crystal	method	remark	result
hexagonal AlN(11-20)/orthorhombic Ag2BaSnSe4(001) interface	r2SCAN+rVV10	-	work of separation 0.76 J/m²; shortest distance across 2.29 Å; interface dipole 0.09 eV
BaO(001) with a W(110) overlayer	r2SCAN+rVV10	-	spacing 2.38 Å
Pn$\bar{3}$m Cu$_{2}$O(111) deposited on P6$_{3}$/mmc InGaO$_{3}$(0001)	r2SCAN+rVV10 with HSE06 band edges	-	valence offset (film less substrate) 2.79 eV; conduction offset (film less substrate) 1.45 eV
amorphous Sc2Ti2O7 on GaN	DFT-r2SCAN	a learned potential made the glass	insulator density 3.441 g/cm³; insulator's optical permittivity 4.305